{"formula": "a shorted capacitor of tetragonal (P4mm) KNbO3 (001) between SrO-ended SrVO3(001) electrodes", "case": "17 cation planes thick, ending in NbO2, cubic perovskite SrVO3 strained to fit the film, abrupt single-domain model, planes counted from the interface that the polarization points away from", "xc": "r2SCAN+rVV10", "remark": "not checked against measurements", "average cation charge from Bader analysis in cation layer 7 [e]": 2.85, "average cation charge from Bader analysis in cation layer 8 [e]": 0.83, "average cation charge from Bader analysis in cation layer 9 [e]": 2.85, "average cation charge from Bader analysis in cation layer 10 [e]": 0.83, "average cation charge from Bader analysis in cation layer 11 [e]": 2.84, "average cation charge from Bader analysis in cation layer 12 [e]": 0.83}
{"formula": "polar orthorhombic (Pca21) HfO₂ with Si on 6.25% of the cation sites", "case": "ε_biax = -3%, (001) film, one Hf₃₀Si₂O₆₄ SQS, monodomain, axes: 1 long, 3 along P (P = 0 in fluorite)", "xc": "LDA", "remark": "not checked against measurements; functionals disagree widely", "piezoelectric modulus e33 [C/m2]": -0.22}
{"formula": "gas-phase dissociative electron attachment e⁻ + BMe2(OtBu) → BMe(OtBu) + CH3⁻", "xc": "r2SCAN-D4//ωB97X-D3(BJ)", "remark": "not checked against measurements", "0 K thermochemical limit for the reaction [eV]": 4.01}
{"formula": "α-Al2O3", "sg": "R-3c", "case": "C on Al's site next to F on O's site, charge +2, atom: O with 1 C at 1.31 Å and 1 Al at 2.03 Å, 1.3 Å from the defect", "xc": "r2SCAN ΔSCF", "remark": "such values missed their lab check", "O 1s binding energy shift with respect to the pristine bulk [eV]": 3.23, "initial-state component of the oxygen 1s XPS chemical shift, referenced to the defect-free host [eV]": 3.33, "final-state contribution to the O 1s core-level shift relative to the perfect crystal [eV]": -0.10}
{"formula": "monoclinic HfO₂", "sg": "P2₁/c", "case": "N at an interstitial site, net magnetization 1 μB (q = -2), 0 μB (q = -3)", "xc": "r²SCAN", "remark": "one charge is never the lowest (negative U); the same atoms are lower as another defect; this method missed its lab check", "charge-state transition level (2-/3-) referenced to the VBM [eV]": 2.35, "charge-state transition level (2-/3-) under the CBM [eV]": 2.24}
{"formula": "gas-phase dissociative ionization e⁻ + GaMe2(StBu) → GaMe2⁺ + StBu + 2 e⁻", "xc": "B2GP-PLYP-D3(BJ)//ωB97X-D3(BJ)", "remark": "not checked against measurements", "0 K thermochemical limit for the reaction [eV]": 9.52}
{"formula": "the gas-phase reaction Al(acac)I2 → Al(CH3)I2 + CH3C(O)CHCO", "case": "acac: acetylacetonate", "xc": "PBE0-D3(BJ)", "remark": "the same calculation in ωB97M-V missed its lab check on main-group barriers; the saddle lies below the separated products; a bond opens before this saddle, over an unknown barrier", "activation enthalpy at 298 K (one step) [kJ mol⁻¹]": 277.9, "transition-state entropy relative to reactants at 298 K and 1 bar, one step [J/(mol K)]": 7}
{"formula": "D024 ZrPd3", "sg": "P63/mmc", "case": "r2SCAN structure", "xc": "r2SCAN + spin-orbit coupling", "Fermi velocity averaged over the Fermi surface [×10⁵ m/s]": 5.90}
{"formula": "SiC", "sg": "P6₃mc", "case": "4H phase, stretched in the [0001] direction, transverse and shear stresses relaxed", "xc": "r²SCAN", "strain energy at 15% tensile strain [meV atom⁻¹]": 300.9, "strain energy at 16.2% tensile strain [meV atom⁻¹]": 339.4, "strain energy at 17.5% tensile strain [meV atom⁻¹]": 376.9}
{"formula": "Pca21-phase Hf₀.₅Zr₀.₅O₂ doped with 3.12% Y and 3.12% Ga (cation-site basis) and containing 1.56% compensating O vacancies (O-site basis)", "case": "fully relaxed, one Hf₁₅Zr₁₅YGaO₆₃ SQS, uniform switching through the tetragonal P4_2/nmc structure", "xc": "LDA", "remark": "not checked against measurements", "relative energy of the reversed state (initial state = 0, dopants not redistributed) [meV per formula unit]": 23.6, "Ps along c (ΔP/2) [μC/cm²]": 49.9}
{"formula": "gaseous GeMe3(OPh)", "case": "name: trimethyl(phenoxy)germane", "xc": "B2GP-PLYP-D3(BJ)//ωB97X-D3(BJ)", "remark": "not checked against measurements; the ion is at best metastable", "adiabatic EA [eV]": -0.68, "vertical detachment energy of the anion [eV]": 2.02}
{"formula": "Σ7 (321)[-111] symmetric tilt grain boundary in bcc W", "xc": "r²SCAN", "largest interstitial void radius, measured to the nearest nucleus [angstrom]": 2.10}
{"formula": "amorphous SiO₂ (4.1 OH/nm²)", "case": "etch step (*O)3Si(OH) + HF(g) + H2O(g) → (*O)2SiF(OH) + *OH + H2O(g) (HF breaking the Si-O back bond, with H2O as the proton's relay), Si site, starting Si-O bonds (Å): 1.59, 1.61, 1.64, 1.65, cell 1.45 nm²", "xc": "ωB97M-V//r2SCAN+rVV10", "remark": "not checked against measurements; one patch of a glass that a learned potential made; one site of one small amorphous model; the surface is metastable, as it has a lower form", "total binding energy of the two co-adsorbed molecules before reaction (negative if bound) [eV]": -1.28, "net reaction energy including product desorption, relative to the separated reactants [eV]": -1.08, "reaction energy from the separated reactants to the separated products, at the best site found [eV]": -1.39, "reaction energy with products still adsorbed, relative to the separated reactants [eV]": -1.82}
{"formula": "amorphous InGaZnO_x (In/Ga/Zn molar ratio 2/2/1)", "case": "O atom (bonded to 1 In, 1 Ga and 2 Zn at 1.91 to 2.29 Å), non-defective cell, melt-quench realization 4", "xc": "HSE06 on r2SCAN geometries", "remark": "such values missed their lab check; a learned potential made the glass", "C_Q(¹⁷O) [MHz]": -3.65}
{"formula": "β-Si₃N₄(101̄0) with a mixed termination of 4.5 NH₂ nm⁻² and 4.5 NH nm⁻²", "case": "etch step (*N)3Si(NH2) + HF(g) → (*N)3SiF + NH3(g) (HF replacing NH2, with a neighbouring group of the surface as the proton's relay), periodic slab with a lateral area of 1.32 nm²", "xc": "HSE06-D3(BJ)//r2SCAN+rVV10 with a ωB97M-V cluster correction", "remark": "not checked against measurements", "adsorption energy of the pre-reaction complex (negative if exothermic) [eV]": -0.76, "energy of the separated products relative to the separated reactants [eV]": -1.07, "relative energy of the adsorbed product state (separated reactants = 0) [eV]": -1.45, "energy required to desorb the volatile reaction product [eV]": 0.38}
{"formula": "gas-phase dissociative ionization e⁻ + LaCl2(NMe2) → LaCl(NMe2)⁺ + Cl + 2 e⁻", "xc": "r2SCAN-D4//ωB97X-D3(BJ)", "remark": "not checked against measurements", "0 K thermochemical limit for the reaction [eV]": 10.45}
{"formula": "Si–H bond cleavage by aqueous HCl in Si(OSiH₃)₃-H (a cluster model of the native oxide on Si)", "case": "microsolvated by 3 additional H2O, c(preassociated etchant) = 1 mol/L, direct path without an adduct", "xc": "r2SCAN-D4/SMD//B3LYP-D4", "remark": "this method missed its lab check", "effective activation Gibbs energy at 25 °C (maximum rise above the lowest preceding minimum, reactants included) [kJ mol⁻¹]": 122.7, "log10 of the pseudo-first-order Eyring rate constant per bond in s⁻¹ at 25 °C and 1 mol/L preassociated etchant": -8.7}
{"formula": "reaction Cu(hfac)2* → Cu(hfac)* + hfac* on Al-terminated θ-CuAl2(001) precovered with 15.9 Al per nm²", "case": "1.83 nm² cell, hfac: hexafluoroacetylacetonate", "xc": "optB88-vdW//rev-vdW-DF2", "remark": "the same calculation in rev-vdW-DF2 missed its lab check on clean surfaces' barriers; it may split as it lands", "forward barrier Ea,fwd, referenced to the adsorbed reactant [eV]": 0.06}
{"formula": "the seventh transition state in the aqueous cleavage of the Si-N bond of Si(NH2)3-NHSi(CH3)3 (a cluster model of SiCN) by water (helped by H3PO4)", "case": "3 further explicit waters, etchant at 1 mol/L, associative path; at this point: Si-N breaks", "xc": "B3LYP-D4/C-PCM", "d(Si–N) for the bond to the leaving group [angstrom]": 2.666, "magnitude of the imaginary frequency ν‡ [cm^-1]": 96}
{"formula": "two-atom system of uncharged Al and Hf in free space", "case": "lowest-lying state found, classical elastic scattering, repulsive part of the interaction, Al initially at rest, vs. Hf lab kinetic energy", "xc": "scalar-relativistic r2SCAN", "remark": "not checked against measurements", "nuclear stopping cross-section εn at an incident energy of 762 eV [eV Å²]": 680, "nuclear stopping cross-section εn at an incident energy of 2285 eV [eV Å²]": 1210, "nuclear stopping cross-section εn at an incident energy of 7615 eV [eV Å²]": 2050, "nuclear stopping cross-section εn at an incident energy of 22846 eV [eV Å²]": 3110}
{"formula": "Si", "sg": "Fd3̄m", "case": "Au in an interstitial site at the intrinsic (111) stacking fault, q = +1", "xc": "PBEsol on rescaled r2SCAN geometries (VASP)", "remark": "not checked against measurements", "defect–fault interaction energy at the energetically preferred fault site, negative if attractive [eV]": -0.274}
{"formula": "Ir", "sg": "Fm3̄m", "case": "isolated 1.11 nm thick (111) slab, 5 atomic layers thick, top surface covered by an ordered hydrogen overlayer at 7.8 atoms nm⁻²", "xc": "r²SCAN", "relaxed d_1,2 (top layer = 1) [angstrom]": 2.196, "relaxed d_2,3 (top layer = 1) [angstrom]": 2.231, "relaxed d_3,4 (top layer = 1) [angstrom]": 2.217}
{"formula": "SiCl₂CH₃* dissociation to CH₃* + SiCl₂* on Mo₃Si(110)-Si", "xc": "optB88-vdW//rev-vdW-DF2", "remark": "the same calculation in rev-vdW-DF2 missed its lab check", "forward barrier Ea,fwd, referenced to the adsorbed reactant [eV]": 1.18}
{"formula": "gas-phase reaction AlEt3(thf) → AlEt3 + THF", "case": "thf: tetrahydrofuran", "xc": "PBE0-D3(BJ)", "initial-state Al-O bond length for the ligand that is lost [angstrom]": 1.980, "Σ(Wiberg-Mayer bond orders) to the leaving ligand": 0.36, "relaxed force constant (1/compliance constant) of the scissile bond [N/m]": 98, "net Bader charge on the leaving group in the reactant [e]": 0.00, "electronic bond dissociation energy without fragment relaxation [kJ mol⁻¹]": 126}